Calculated properties

Crystal  Space group  Case  Theory  Remark  Result
cubic iridium (Ir)  Fm-3m  Ru_Ir  r2SCAN meta-GGA  -  net Bader charge of ruthenium 0.38 e; local magnetic moment on Ru 0.0 Bohr magnetons; relaxation volume -0.7 Å³; minimum Ru-Ir distance 2.71 angstrom
surface reaction SiHCl2_ads → SiHCl_ads + Cl_ads on single-crystal Rh(211)  -  -  harmonic transition-state theory on RPBE//rev-vdW-DF2  -  log10 of the forward rate constant in s⁻¹ at 200 °C 12.2; log10 of the forward rate constant in s⁻¹ at 300 °C 12.2; log10 of the forward rate constant in s⁻¹ at 400 °C 12.2; log₁₀(k_−1/s⁻¹), reverse step, per site with θ = 1 for each reacting adsorbate, T = 300 °C 5.3
an As dangling bond (backed by one Al, one Ga and one In) near the interface of Al2O3 on As-terminated In0.5Ga0.5As(001)  -  1.1 Å into the In0.5Ga0.5As from interface 1, the upper As-terminated (001) face of In0.5Ga0.5As against Al2O3, total charge 0, reaction: among the atoms of As• + HF, a step that breaks F-H and forms As-H  LC-ωPBE  one path at one site in one model; a more direct path may be much lower; not checked against measurements  E_TS − E(DB⁰) − E(HF, gas) 0.10 eV
dissociation of adsorbed CH2OH into adsorbed HCHO and H on the Co/Si-terminated CoSi(100) surface  -  -  harmonic transition-state theory on r2SCAN+rVV10//rev-vdW-DF2  the same calculation in rev-vdW-DF2 missed its lab check on barriers; the slab's lower magnetic state isn't used  log10 of the forward rate constant in s⁻¹ at 200 °C 7.1; log10 of the forward rate constant in s⁻¹ at 300 °C 8.1; log10 of the forward rate constant in s⁻¹ at 400 °C 8.8; log₁₀(k_−1/s⁻¹), reverse step, per site with θ = 1 for each reacting adsorbate, T = 300 °C 4.2